- ZrHf3O8 (space group P-4m2, no. 115), +1.5% [100] uniaxial strain: DFT-PBE (remark: doubtful: the differences between the cells may be largely numerical noise or rounding) effective mass of electrons 1.04 m_e
- ZnSnCd2O4 (space group Pm, no. 6), under biaxial strain of -2.4% in the (001) plane: PBE+D3(BJ) (remark: doubtful: the gap is so narrow that the bands may be inverted) effective mass of electrons 0.42 m_e
- GaAlN2 (space group Pmn21), +2.4% uniaxial strain along [100]: DFT-PBE effective mass of electrons 0.24 m_e
- Zn2MgSe3 (space group Pmm2, no. 25): DFT (r2SCAN) effective mass of electrons 0.16 m_e
- MoHfCaO6 (space group P312, no. 149): LAK effective mass of electrons 1.84 m_e
- W2SeTe3 (space group P-3m1, no. 164), P-3m1-type order, 20% pairs of dissimilar atoms: PBE+D3(BJ) effective mass of electrons 0.52 m_e
- cubic barium titanium oxide, +1% [111] uniaxial strain: DFT-PBE effective mass of electrons 0.60 m_e [measured: unstrained BaTiO3 (phase not stated): electron mass = 10 m_e (smallest effective mass, slightly oxygen-deficient)]
- Mo2SSe3 (space group P-3m1, no. 164): GFN1-xTB (tight binding) (remark: doubtful: it relaxed to a cell whose proportions differ from the given one's by over 8%) effective mass of electrons 1.03 m_e
- Sc3In2N5 (space group R-3m): DFT (r2SCAN) effective mass of electrons 0.64 m_e
- ScGeBi3Te7 (space group P3m1, no. 156): r2SCAN+rVV10 effective mass of electrons 0.23 m_e
- Ti2ZrHfO8 (space group Cmm2, no. 35), +0.5% [100] uniaxial strain: DFT (r2SCAN) (remark: doubtful) effective mass of electrons 3.42 m_e
- Bi2ZnTe4, 2D form: DFT-PBEsol effective mass of electrons 0.22 m_e